Simulation summary

crystal & space group & case & theory & remark & result & experiment \\
\hline
VNbO$_4$ & Pmma, orthorhombic & - & PBEsol+DMFT & - & highest long-lived on-site d-electron moment in the paramagnetic (PM) phase 1.545 Bohr magnetons; largest equal-time local magnetic moment of any d shell 2.013 Bohr magnetons & - \\
Ba$_4$ScNb$_3$O$_{12}$ & Im$\bar{3}$m, cubic & neutral niobium vacancy, 40 atoms per supercell, pure elements as reference & MACE-MPA-0 (machine-learned potential) & - & E$_{form}$ 5.14 eV & - \\
K$_2$ZnTe$_2$ & C2/c, monoclinic & neutral native potassium interstitial, 30 atoms per supercell, pure elements as reference & vdW-DF-C09 & doubtful: it includes the strain energy of another functional's geometry & E$_{form}$ 0.69 eV & - \\
MgPt2Al & P4/mmm & neutral Al vacancy, 32-atom cell, from the pure elements & MACE-MPA-0 (machine-learned potential) & - & E$_{form}$ 2.07 eV & - \\
CsRbOsO$_4$ & I$\bar{4}$, tetragonal & - & r2SCAN & - & electron band mass 3.40 m_0 & - \\
monoclinic RuP$_4$ & - & - & r²SCAN+rVV10 & - & theoretical lowest direct band-gap energy E$_{dir}$ 1.045 eV & band gap 0.38 eV (r, CdP4 type, powder, 300 to 500 K, thermal gap, twice the resistivity activation energy, resistivity vs temperature) \\
Fe5PtPdNi3 & P4mm & - & r2SCAN & doubtful: it includes the strain energy of another functional's geometry & formation energy -0.11 eV per atom & - \\
gahnite (ZnAl$_2$O$_4$) & - & aluminum-site nickel, 1 out of 16 & M05-2X & - & total spin moment m$_s$ of the cell 1 Bohr magnetons; maximum spin magnetic moment on a single atom 1.397 Bohr magnetons & - \\
Na$_2$H$_4$AlO$_4$Cl & P4/nmm, tetragonal & neutral aluminum vacancy, 48 atoms per supercell & HSE06 & doubtful & theoretical max. energy gap near E$_F$ 2.858 eV & - \\
MgSbSe$_2$I & C2/m, monoclinic & (100) face, 13.2 Å thick film & PBEsol & - & surface formation energy 0.25 J m⁻² & - \\
YGe2NbO6 & Amm2 & (010) surface, 12.4 Å film & r2SCAN & - & ionization potential 6.30 eV & - \\
Cu$_2$NiGeS$_4$ & Fmm2, orthorhombic & - & r2SCAN & doubtful & maximum spin magnetic moment on a single atom 0.943 Bohr magnetons & - \\